When orthorhombic BaSr₂Au₃Zn₆Ga₃ (Fmm2, #42) is calculated with MACE-MPA-0 (machine-learned potential), the bulk modulus K is 51 GPa.
When a film with its surfaces parallel to the (110) planes of Ti₂MoMn₃ (ca. 8 Å thick, outermost manganese exchanged for cobalt) is calculated with HISS, the work function Φ is 4.48 eV.
When monoclinic Zr₃ScFeCo₃ (C2/c, #15) is calculated with PBEsol (remark: doubtful: it relaxed to a cell whose proportions differ from the given one's by over 8%), the density of states within about 0.4 eV of the Fermi energy is 0.760 states/eV per atom, the DOS spin polarization near EF is 12.04 %, the highest spin magnetic moment among all atomic sites is 0.807 μ_B and the formation energy referenced to the I4/mmm phases of Sc₄FeCo₃ and Zr₄FeCo₃ is -18.04 meV/atom.
We ran r2SCAN+rVV10 on a neutral Se vacancy defect (Vac_Se) (site 2 of 3) in hexagonal ordered W₀.₇₅Mo₀.₂₅S₀.₅Se₁.₅ (P6̄m2, #187) (36-atom supercell, referenced to the pure elements) and found that its formation energy is 3.21 eV.
We ran EV93 on trigonal BaGa₂Ge₂(101̄1) surface (P3̄m1, #164) (d_slab = 10.0 Å) and found that its density of states within about 0.2 eV of the Fermi energy is 0.107 states/eV per atom.
When a Mn-on-Co substitution (Mn_Co) in rhombohedral PtCoO₂ (R3̄m, #166) (1-in-7 replacement) is calculated with PBEsol, the density of states within about 0.4 eV of the Fermi energy is 0.408 states/eV per atom, the DOS spin polarization near EF is -24.83 %, the total spin moment per cell is 2.163 μ_B and the highest spin magnetic moment among all atomic sites is 2.144 μ_B.
We ran PBEsol on monoclinic ordered Sn₀.₂₅Ge₀.₇₅C (Cm, #8) (remark: doubtful: it relaxed to a cell whose proportions differ from the given one's by over 8%) and found that its CBM effective mass is 0.10 m_e.
We ran PBEsol on the (10-10) surface of MgCd2Se3 (P-3m1) (10.3 Å film) and found that its CBM depth below vacuum is 4.58 eV.
When a neutral Ti-on-Co antisite (6-fold site) in Co2TiO4 (Imma) (28-atom cell, from the pure elements) is calculated with r2SCAN (remark: not the ground state), the formation energy is -4.45 eV.
When tetragonal Fe₄Pd₅(1 0 0) surface (I4/mmm, #139) (d_slab = 8.0 Å) is calculated with PBEsol, the work function Φ is 4.65 eV.
We ran PBEsol on a Cs-on-Ba substitution (Cs_Ba) in cubic BaPo (barium polonide) (Fm3̄m, #225) (1-in-16 replacement) and found that its substitution energy E_sub is 2.58 eV.
We ran vdW-DF3-opt2 on orthorhombic Hf₃TiIn(1 1 0) surface (Cmcm, #63) (d_slab = 8.1 Å) (remark: doubtful: it includes the strain energy of another functional's geometry) and found that its E_surf is 1.94 J m⁻².
We ran MACE-MPA-0 (machine-learned potential) on tetragonal Ta₂MoSi₂ (P4/mbm, #127) and found that its lowest zone-center optical phonon frequency (negative if imaginary) is 78.84 cm-1.
When Hf substituting for Ni in Ni (Fm-3m) (1 in 27) is calculated with OFR2 (remark: doubtful: it includes the strain energy of another functional's geometry), the substitution energy E_sub is -1.10 eV.
When a Sb-on-Te substitution (Sb_Te) (site 1 of 2) in monoclinic Zn₃SSeTe (Pm, #6) (1-in-4 replacement) is calculated with r2SCAN (remark: doubtful), the substitution energy E_sub is 1.61 eV.
We ran r2SCAN on a Sn-on-Al substitution (Sn_Al) (12-fold site) in G-phase Ti₆Ni₇Al₁₆ (1-in-16 replacement) and found that its density of states within about 0.4 eV of the Fermi energy is 0.387 states/eV per atom.
We ran SevenNet-l3i5 (machine-learned potential) on a Ge-on-P substitution (Ge_P) in monoclinic CsVP₂S₇ (C2, #5) (1-in-6 replacement) and found that its substitution energy E_sub is -0.06 eV.
When a Ga-on-Zn substitution (Ga_Zn) (site 1 of 5) in monoclinic FeZn₁₃ (C2/m, #12) (doped with 7.69% gallium) is calculated with PBEsol, the density of states within about 0.4 eV of the Fermi energy is 0.264 states/eV per atom.
We ran HSE06 on rhombohedral FrNbF₆(112̄0) surface (R3̄, #148) (d_slab = 12.2 Å) and found that its valence band maximum below the vacuum level is 11.03 eV.
When a Bi-on-Sb substitution (Bi_Sb) in monoclinic Cu₅Sb (C2/m, #12) (1-in-6 replacement) is calculated with HSE06, the density of states within about 0.4 eV of the Fermi energy is 0.202 states/eV per atom.
We ran LDA on the (1 0 1) surface of tetragonal WGe₂ (tungsten digermanide) (I4/mmm, #139) (d_slab = 15.3 Å) (remark: doubtful: it includes the strain energy of another functional's geometry) and found that its E_surf is 1.81 J m⁻².
When a Na-on-Rb substitution (Na_Rb) in tetragonal Rb₂KVOF₅ (I4mm, #107) (1-in-6 replacement) is calculated with PBEsol (remark: doubtful: the cell's symmetry or starting geometry may have kept it from a lower structure), the unit-cell edge length c is 8.805 Å and the relative change in volume per atom is 0.115 %.
When trigonal IrPt₂ (P3̄m1, #164) is calculated with vdW-DF-cx, the density of states within about 0.2 eV of the Fermi energy is 1.529 states/eV per atom and the mean magnitude of the group velocity on the Fermi surface is 3.908 10⁵ m/s.
We ran PBEsol on tetragonal TiCo₂Al₂(1 1 0) surface (I4mm, #107) (d_slab = 11.9 Å) and found that its work function Φ is 4.54 eV.